We ran r2SCAN meta-GGA on La substituting for Zr in HfZrO₄ (HZO) (P1̄) (chemically ordered alloy) and found that its displacement of La from the lattice site in charge state +1 is 0.16 Å.